Computed values

When InN (F-43m) is measured, the band gap is 0.61 eV (zincblende, direct). According to PBE0, cubic InN has a computed band gap of 1.01 eV.